Computed values

* Mg2CdPt3Zn2 [Immm]: DFT-PBEsol V/N 15.3 Å³/atom
* YCoIrGe2 [I-4m2]: DFT-PBEsol C33 253.8 GPa, C44 83.31 GPa, Poisson's ratio (Hill) 0.281, polycrystalline longitudinal elastic wave velocity vl 5.128 km/s, transverse sound velocity vt of the polycrystalline aggregate 2.832 km/s, Debye temperature from elastic wave velocities 370.2 K